DFT results

Ni14WMg (space group P4/mmm, no. 123) by DFT (r2SCAN) => N(E_F) including spin-orbit coupling 0.92 per eV per atom, atomisation energy per atom including spin-orbit effects 4.59 eV per atom